Calculated properties

formula  symmetry  system  experiment  theory  remark  result
intermetallic TiNbRu4Al2  R-3m, #166  Hf dopant on a Nb site, 1 out of 4  -  r²SCAN  -  ΔE_sub -0.03 eV
α-PtTi  -  neutral Ti vacancy, titanium-rich, 32 atoms/cell  -  rev-vdW-DF2  doubtful: it includes the strain energy of another functional's geometry  defect formation energy 2.43 eV
marcasite-type osmium diantimonide  -  Nb dopant on an Os site, 1 out of 8  -  MACE-MPA-0 (machine-learned potential)  -  ΔE_sub -0.23 eV
9R lithium metal  R-3m, #166  neutral Li interstitial, 48-atom supercell, referenced to the pure elements  -  MEAM (force field)  -  defect formation energy 0.68 eV
SnO2 (tin dioxide)  P3_121, #152  (0001) facet, 8.3 Å thick film  bulk SnO2 (tetragonal, P42/mnm): band gap 3.6 eV  LDA  -  calculated min. direct gap 1.932 eV
MnFeNi2  P4/mmm  Cu substituting for Ni, 25% Cu  -  LDA  -  density of states within about 0.4 eV of the Fermi energy 1.070 states/eV per atom; spin polarization P close to the Fermi level -24.55 %; total magnetization of the cell 13.83 Bohr magnetons; maximum local spin moment 3.103 Bohr magnetons
HfZrSe4  R-3m  (11-20) surface, 7.5 Å film  -  PBE  -  average nearest-neighbor distance 2.649 Å; geometric slab thickness excluding atomic radii 5.391 Å; shortest nearest-neighbor distance 2.626 Å
Sn4Ge3 (tin germanide)  C2/m, #12  (001) facet, 6.2 Å thick film  -  PBEsol  -  density of states within about 0.2 eV of the Fermi energy 0.337 states/eV per atom
Si3CGe2  Cm, #8  B dopant on a C site (site 1 of 2), 1 out of 6  -  rev-vdW-DF2  doubtful: it includes the strain energy of another functional's geometry  ΔE_sub -0.71 eV
GeSi3C3Sn  P3m1, #156  -  -  RPBE  -  density of states within about 0.4 eV of the Fermi energy 0.124 states/eV per atom
S (sulfur)  P3_221, #154  Bi substitutional, 1 out of 27  -  PBE  -  total magnetization of the cell 0.999 Bohr magnetons; maximum local spin moment 0.383 Bohr magnetons
4H-SnS2  P63mc  Cl substituting for S (site 2 of 2), 1 in 16  -  MACE-MPA-0+D3(BJ) (machine-learned potential)  -  ΔE_sub -0.40 eV
L12 PtNi3  -  (111) facet, 6.2 Å thick film  -  PET-OMat-S (machine-learned potential)  -  surface energy σ 1.85 J/m^2
EuZn2P2 (europium zinc phosphide)  P-3m1, #164  -  -  MACE-MPA-0 (machine-learned potential)  -  volume per atom 19.8 Å^3/atom
SrHBr (strontium hydride bromide)  P4/nmm, #129  (100) facet, 12.5 Å thick film  -  HSE06@PBE  -  calculated energy gap 4.73 eV
ordered In0.5Al0.5As  P1, #1  neutral As vacancy (site 1 of 6), supercell size: 24 atoms  -  r²SCAN  -  average displacement of first-nearest-neighbor atoms away from the defect site -0.080 Å; largest atomic shift in the host crystal 0.793 Å